Simulation summary

compound  space group  functional  result
monoclinic strontium zinc tungstate  -  LDA  mean interatomic distance between strontium and its 8 nearest neighbouring atoms 2.629 angstrom
SrCaZnWO6  Pc  LDA  mean interatomic distance between strontium and its 8 nearest neighbouring atoms 2.583 angstrom; mean interatomic distance between calcium and its 8 nearest neighbouring atoms 2.489 angstrom